formula & space group & method & computed smallest direct gap [eV] & expt. \\
\hline
MgZn$_2$BeS$_4$ & I-42m & HSE06 hybrid DFT & 4.23 & - \\
PbF2 & Fm-3m & HSE06 hybrid DFT & 5.86 & band gap = 5.0 eV (CaF2 type, approximate) \\
AgCrVO$_3$F$_3$ & Pnma & r²SCAN+U & 1.69 & - \\
K$_2$LiAsO$_4$ & P2$_1$ & HSE06 hybrid DFT & 5.84 & - \\